{"formula": "InGaZnO₄ in the amorphous state", "case": "Ga atom (bonded to 4 O; 2.99 Å from the defect) at interstitial H (charge +1; as a hydroxyl; nearest metals In at 2.6 Å, In at 2.7 Å, Ga at 3.0 Å, Ga at 3.0 Å and Zn at 3.4 Å)", "xc": "LAK on r²SCAN geometries", "remark": "such values missed their lab check; a learned potential made the glass", "NQCC C_Q for Ga-71 [MHz]": -20.3}